Calculated properties

trigonal Co4PdPtNi6 [P3m1] (superlattice period 1 + 1) was studied in EAM (force field), where its C44 equals 57.69 GPa, its Poisson's ratio (Hill) equals 0.337, its polycrystalline longitudinal elastic wave velocity vl equals 4.971 km/s, its transverse wave speed cT in a polycrystalline solid equals 2.468 km/s and its elastic-constant Debye temperature TD equals 363.1 K.

Within MACE-MPA-0 (machine-learned potential), NbPt3 [I4/mmm] is found to have a C44 of 148.8 GPa, a highest zone-center phonon frequency of the computed cell of 147.1 cm-1, a Poisson's ratio (Hill) of 0.317, a polycrystalline longitudinal elastic wave velocity vl of 4.933 km/s, a transverse wave speed cT in a polycrystalline solid of 2.556 km/s and an elastic-constant Debye temperature TD of 337.8 K.

rhombohedral Ti2Fe3As2 [R3m] was studied in MACE-MPA-0+D3(BJ) (machine-learned potential), where its C44 equals 78.59 GPa, its Poisson's ratio (Hill) equals 0.359, its polycrystalline longitudinal elastic wave velocity vl equals 6.975 km/s, its transverse wave speed cT in a polycrystalline solid equals 3.270 km/s and its elastic-constant Debye temperature TD equals 469.7 K.

Within SevenNet-0 (machine-learned potential), hexagonal Fe3Ru [P63/mmc] is found to have a C44 of 41.22 GPa, a highest zone-center phonon frequency of the computed cell of 286.5 cm-1, a Poisson's ratio (Hill) of 0.367, a polycrystalline longitudinal elastic wave velocity vl of 4.546 km/s, a transverse wave speed cT in a polycrystalline solid of 2.082 km/s and an elastic-constant Debye temperature TD of 306.4 K.

Within DFT-r2SCAN, tetragonal MnCoFe2Al8 [P4/mmm] (superlattice period 1 + 1) (remark: doubtful) is found to have a C44 of 171.2 GPa, a Poisson's ratio (Hill) of 0.222, a polycrystalline longitudinal elastic wave velocity vl of 6.022 km/s, a transverse wave speed cT in a polycrystalline solid of 3.601 km/s and an elastic-constant Debye temperature TD of 506.2 K.

tetragonal Y3Ru2Cd [P4/mmm] was studied in PET-OMAD-S (machine-learned potential), where its C44 equals 35.60 GPa, its highest zone-center phonon frequency of the computed cell equals 212.5 cm-1, its Poisson's ratio (Hill) equals 0.313, its polycrystalline longitudinal elastic wave velocity vl equals 4.192 km/s, its transverse wave speed cT in a polycrystalline solid equals 2.187 km/s and its elastic-constant Debye temperature TD equals 264.3 K.

tetragonal LaRhPdBiAs [P4/nmm] was studied in MACE-MPA-0 (machine-learned potential), where its C44 equals 21.48 GPa, its highest zone-center phonon frequency of the computed cell equals 209.7 cm-1, its Poisson's ratio (Hill) equals 0.371, its polycrystalline longitudinal elastic wave velocity vl equals 3.584 km/s, its transverse wave speed cT in a polycrystalline solid equals 1.623 km/s and its elastic-constant Debye temperature TD equals 194.5 K.

hexagonal Co10CuPd [P-6m2] (superlattice period 1 + 1) was studied in SevenNet-l3i5 (machine-learned potential), where its C44 equals 60.75 GPa, its Poisson's ratio (Hill) equals 0.330, its polycrystalline longitudinal elastic wave velocity vl equals 5.498 km/s, its transverse wave speed cT in a polycrystalline solid equals 2.768 km/s and its elastic-constant Debye temperature TD equals 409.8 K.

Within MACE-MPA-0 (machine-learned potential), tetragonal MoV4 [I4/m] is found to have a C44 of 22.74 GPa, a highest zone-center phonon frequency of the computed cell of 266.4 cm-1, a Poisson's ratio (Hill) of 0.404, a polycrystalline longitudinal elastic wave velocity vl of 5.988 km/s, a transverse wave speed cT in a polycrystalline solid of 2.402 km/s and an elastic-constant Debye temperature TD of 337.0 K.

Within SevenNet-l3i5 (machine-learned potential), NbNi3 [P63/mmc] is found to have a C44 of 38.40 GPa, a highest zone-center phonon frequency of the computed cell of 249.1 cm-1, a Poisson's ratio (Hill) of 0.408, a polycrystalline longitudinal elastic wave velocity vl of 5.351 km/s, a transverse wave speed cT in a polycrystalline solid of 2.113 km/s and an elastic-constant Debye temperature TD of 308.3 K.

Within DFT-PBEsol, anatase TiO2 [I41/amd] is found to have a C44 of 46.07 GPa, a Poisson's ratio (Hill) of 0.363, a polycrystalline longitudinal elastic wave velocity vl of 8.280 km/s, a transverse wave speed cT in a polycrystalline solid of 3.842 km/s and an elastic-constant Debye temperature TD of 573.3 K. In experiments on TiO2 (P42/mnm), the Poisson's ratio is 0.28 (296 K, purity 99.6%, sample density 4.01 g/cm3). In experiments on TiO2 (phase not stated), the transverse speed of sound is 5.13 km/s (298 K). In experiments on TiO2 (rutile, P42/mnm), the longitudinal speed of sound is 9400 m/s (average value) and the Debye temperature is 726 K (derived from elastic constants).

trigonal VCrSnC [P-3m1] was studied in PET-OMat-S (machine-learned potential), where its C44 equals 61.70 GPa, its highest zone-center phonon frequency of the computed cell equals 638.7 cm-1, its Poisson's ratio (Hill) equals 0.281, its polycrystalline longitudinal elastic wave velocity vl equals 5.318 km/s, its transverse wave speed cT in a polycrystalline solid equals 2.933 km/s and its elastic-constant Debye temperature TD equals 410.6 K.

Within PET-OMat-S+D3(BJ) (machine-learned potential), Cs6TeSe5 [P31m] is found to have a C44 of 6.83 GPa, a highest zone-center phonon frequency of the computed cell of 252.8 cm-1, a Poisson's ratio (Hill) of 0.313, a polycrystalline longitudinal elastic wave velocity vl of 2.256 km/s, a transverse wave speed cT in a polycrystalline solid of 1.176 km/s and an elastic-constant Debye temperature TD of 110.0 K.

trigonal CsAlAsH [P3m1] was studied in PET-MAD-S 1.6 (machine-learned potential), where its C44 equals 23.54 GPa, its highest zone-center phonon frequency of the computed cell equals 1702 cm-1, its Poisson's ratio (Hill) equals 0.241, its polycrystalline longitudinal elastic wave velocity vl equals 4.060 km/s, its transverse wave speed cT in a polycrystalline solid equals 2.372 km/s and its elastic-constant Debye temperature TD equals 269.3 K.

Within WC, NiAs-type BaO [P63/mmc] is found to have a C44 of 28.42 GPa, a Poisson's ratio (Hill) of 0.316, a polycrystalline longitudinal elastic wave velocity vl of 4.417 km/s, a transverse wave speed cT in a polycrystalline solid of 2.290 km/s and an elastic-constant Debye temperature TD of 281.3 K. Experiment gives BaO (Fm-3m) a Debye temperature of 320 K. Experiment gives BaO (rock salt, Fm-3m) a Poisson's ratio of 0.256 (single crystal, 298 K, Hill average from single-crystal constants, ultrasonic pulse), a longitudinal speed of sound of 4.523 km/s (298 K, adiabatic, Hill average of single-crystal constants, ultrasonic pulse) and a transverse speed of sound of 2.476 km/s (296 K, adiabatic, Hill average of single-crystal constants, ultrasonic pulse).

Within MACE-MPA-0 (machine-learned potential), hexagonal Mn6CoNi [P-6m2] (superlattice period 1 + 1) is found to have a C44 of 62.97 GPa, a Poisson's ratio (Hill) of 0.308, a polycrystalline longitudinal elastic wave velocity vl of 5.828 km/s, a transverse wave speed cT in a polycrystalline solid of 3.069 km/s and an elastic-constant Debye temperature TD of 460.8 K.

tetragonal Sc3TiPt2 [P4/mmm] was studied in MACE-MPA-0 (machine-learned potential), where its C44 equals 46.38 GPa, its highest zone-center phonon frequency of the computed cell equals 237.1 cm-1, its Poisson's ratio (Hill) equals 0.347, its polycrystalline longitudinal elastic wave velocity vl equals 4.282 km/s, its transverse wave speed cT in a polycrystalline solid equals 2.071 km/s and its elastic-constant Debye temperature TD equals 262.2 K.

Within PET-OMat-S (machine-learned potential), hexagonal CoPd2InSb [P-6m2] is found to have a C44 of 42.22 GPa, a highest zone-center phonon frequency of the computed cell of 254.9 cm-1, a Poisson's ratio (Hill) of 0.348, a polycrystalline longitudinal elastic wave velocity vl of 4.262 km/s, a transverse wave speed cT in a polycrystalline solid of 2.057 km/s and an elastic-constant Debye temperature TD of 263.5 K.

Within HSE12, hexagonal SrLiP [P-6m2] is found to have a C44 of 21.33 GPa, a Poisson's ratio (Hill) of 0.213, a polycrystalline longitudinal elastic wave velocity vl of 5.374 km/s, a transverse wave speed cT in a polycrystalline solid of 3.245 km/s and an elastic-constant Debye temperature TD of 379.5 K.

Within MACE-MPA-0 (machine-learned potential), SrMg2CuIn [I4mm] is found to have a C44 of 23.15 GPa, a highest zone-center phonon frequency of the computed cell of 210.9 cm-1, a Poisson's ratio (Hill) of 0.324, a polycrystalline longitudinal elastic wave velocity vl of 3.588 km/s, a transverse wave speed cT in a polycrystalline solid of 1.830 km/s and an elastic-constant Debye temperature TD of 207.2 K.

rhombohedral Nb2Ta2Co6AgIr [R3m] (superlattice period 1 + 1) was studied in MACE-MPA-0 (machine-learned potential), where its C44 equals 71.02 GPa, its Poisson's ratio (Hill) equals 0.341, its polycrystalline longitudinal elastic wave velocity vl equals 5.201 km/s, its transverse wave speed cT in a polycrystalline solid equals 2.557 km/s and its elastic-constant Debye temperature TD equals 357.1 K.

Within PET-OMat-S (machine-learned potential), Sc2AsBi [R-3m] is found to have a C44 of 48.76 GPa, a highest zone-center phonon frequency of the computed cell of 219.5 cm-1, a Poisson's ratio (Hill) of 0.293, a polycrystalline longitudinal elastic wave velocity vl of 4.157 km/s, a transverse wave speed cT in a polycrystalline solid of 2.251 km/s and an elastic-constant Debye temperature TD of 259.8 K.

Within SevenNet-l3i5 (machine-learned potential), tetragonal ordered Ta0.25Nb0.75Co [I4mm] (remark: doubtful: it relaxed to a cell whose proportions differ from the given one's by over 8%) is found to have a C44 of 33.15 GPa, a highest zone-center phonon frequency of the computed cell of 241.7 cm-1, a Poisson's ratio (Hill) of 0.413, a polycrystalline longitudinal elastic wave velocity vl of 5.700 km/s, a transverse wave speed cT in a polycrystalline solid of 2.199 km/s and an elastic-constant Debye temperature TD of 307.2 K.

Within PET-MAD-S 1.6 (machine-learned potential), tetragonal Sr4CaCdN2Bi2 [P4/mmm] (superlattice period 1 + 1) is found to have a C44 of 42.80 GPa, a Poisson's ratio (Hill) of 0.196, a polycrystalline longitudinal elastic wave velocity vl of 4.076 km/s, a transverse wave speed cT in a polycrystalline solid of 2.506 km/s and an elastic-constant Debye temperature TD of 277.1 K.